Calculated properties

Crystal & Symmetry & Case & Method & Bader charge of the Be atom (defect charge -1) [e] \\
\hline
ordered In0.25Al0.75P & P-43m & Be_In, an ordered alloy & DFT-r2SCAN & 1.61 \\